DFT results

r2SCAN on r2SCAN+rVV10 geometries gives intact adsorbed HCOOH on a-SiO2 (4.1 OH/nm²) (surface concentration Γ = 0.69 nm⁻²) (remark: one small patch, and a learned potential made the glass; the surface is metastable, as it has a lower form) an adsorption-induced vacuum level shift ΔE_vac (relative to the surface without adsorbate) of 0.22 eV.
r2SCAN on r2SCAN+rVV10 geometries gives reacted GaCl3 (split into Ga (on Si) and 3 × Cl (on Si)) on clean Si(100)-p(2×2) with buckled dimers (surface concentration Γ = 0.85 nm⁻²) (remark: other products may be lower) an adsorption-induced vacuum level shift ΔE_vac (relative to the surface without adsorbate) of -0.16 eV.
r2SCAN on r2SCAN+rVV10 geometries gives reacted SiBr4 (split into Br3Si (on Al and O) and Br (on Al)) on clean (0001)-oriented α-Al2O3 surface (surface concentration Γ = 0.73 nm⁻²) (remark: other products may be lower) an adsorption-induced vacuum level shift ΔE_vac (relative to the surface without adsorbate) of 0.71 eV.